DFT results

At the r2SCAN+U level, tetragonal CoSb₂O₆ (space group P4₂/mnm) (remark: without LO-TO splitting) shows a highest zone-center phonon of 793 cm⁻¹.

According to r2SCAN meta-GGA, sulvanite-type Cu₃NbTe₄ has a lattice thermal conductivity along a at 300 K by the Boltzmann equation in r2SCAN of 5.01 W/(m K), a lattice thermal conductivity along b at 300 K by the Boltzmann equation in r2SCAN of 5.01 W/(m K), a lattice thermal conductivity along c at 300 K by the Boltzmann equation in r2SCAN of 5.01 W/(m K), a free path beyond which half of the heat is carried at 300 K by the Boltzmann equation in r2SCAN of 81.7 nm, a mean lattice thermal conductivity with one isotope of each element at 300 K by the Boltzmann equation in r2SCAN of 5.09 W/(m K) and a share of the heat-carrying phonons' scattering that is by four-phonon collisions at 300 K by the Boltzmann equation in r2SCAN of 8.5 %.

According to r2SCAN meta-GGA, the (130) surface of TmTa2N4 (space group Cmcm) has a surface energy of 1.56 J/m².

At the HSE06 hybrid DFT level, rhombohedral DyAgO₂ (space group R-3m) (remark: 4f levels left out) shows a calculated least direct gap of 4.33 eV.

According to r2SCAN+rVV10, rhombohedral CdGa₄Sb₄Se (space group R3m) has a lattice thermal conductivity in its best direction at 300 K by the Boltzmann equation in r2SCAN of 12.83 W/(m K).

According to r2SCAN meta-GGA, cubic Li₂CuIn (space group F-43m) has a shear modulus of 28 GPa and a Young's modulus of 71 GPa.

At the r2SCANh level, hexagonal Be₃N₂ shows a formation energy of -1.20 eV per atom. Measurements on it find a formation enthalpy of -571.1 kJ/mol (hexagonal, 298.15 K).

At the r2SCAN+U level, cubic ErCu₆O₈Cl (space group Fm-3m) (remark: 4f moments left out) shows a largest atomic moment of 0.53 μB, a magnetisation of 0.24 T, a size of the spin polarisation at Fermi level of 100 % and a lead of parallel spins over the best other order of 19 meV per magnetic atom.

At the PBEsol, with HSE06's band energies level, tetragonal AgBSe₂ (space group I-42d) shows a weighted electron mobility, the mobility times the density-of-states mass to the power 3/2 of 46 cm²/(V s) and an electron mobility along c of 260 cm²/(V s).

At the r2SCAN+rVV10 level, monoclinic IrBi₂ (space group P2₁/c) shows a volume of 24.7 Å³ per atom.

According to Boltzmann equation in r2SCAN, with Se's mass set to 32.1, monoclinic CuBSeS (space group Cc) (temperature: 300, mass of: Se, mass: 32.1) has a share of the lattice thermal conductivity that is tunnelling between modes at 300 K by the Boltzmann equation in r2SCAN, with one element's mass changed of 2.26 %, a share of the heat-carrying phonons' scattering that is by four-phonon collisions at 300 K by the Boltzmann equation in r2SCAN, with one element's mass changed of 7.6 %, a free path beyond which half of the heat is carried at 300 K by the Boltzmann equation in r2SCAN, with one element's mass changed of 198.5 nm, a lattice thermal conductivity along a at 300 K by the Boltzmann equation in r2SCAN, with one element's mass changed of 8.90 W/(m K), a lattice thermal conductivity along b at 300 K by the Boltzmann equation in r2SCAN, with one element's mass changed of 8.56 W/(m K) and a lattice thermal conductivity along c at 300 K by the Boltzmann equation in r2SCAN, with one element's mass changed of 9.90 W/(m K).

According to r2SCAN meta-GGA, orthorhombic SrPrAl₃O₇ (space group Cmm2) has a shear modulus of 61 GPa and a Young's modulus of 156 GPa.

At the r2SCAN meta-GGA level, orthorhombic Al₂TiO₅ (space group Pnma) shows an electronic permittivity by r2SCAN of 4.30.

According to Boltzmann equation in r2SCAN, rhombohedral Sc₃AlO₆ (space group R-3) has a share of the lattice thermal conductivity that is tunnelling between modes at 300 K by the Boltzmann equation in r2SCAN of 4.49 %, a ratio of the best direction's lattice thermal conductivity to the worst's at 300 K by the Boltzmann equation in r2SCAN of 1.13, a lattice thermal conductivity in its worst direction at 300 K by the Boltzmann equation in r2SCAN of 16.11 W/(m K), a mean width of the phonons, as a share of their frequency, at 300 K by the Boltzmann equation in r2SCAN of 1.11 % and a mean lattice thermal conductivity in r2SCAN at 300 K of 17.5 W/(m K).

According to HSE06 hybrid DFT, cubic Er₂Hf₂O₇ (space group Fd-3m) (remark: 4f levels left out) has a calculated least direct gap of 4.44 eV.

At the r2SCAN meta-GGA level, orthorhombic TbFe₆Sn₆ (space group Cmcm) shows a formation energy of -0.08 eV per atom.